First-principles data

When a neutral Cu monovacancy (VCu) in CuAu3La2 (Pmm2, No. 25) (24-atom cell, chemical potentials of the pure elements) is calculated with optB88-vdW (remark: doubtful: it includes the strain energy of another functional's geometry), the energy of formation is 0.63 eV.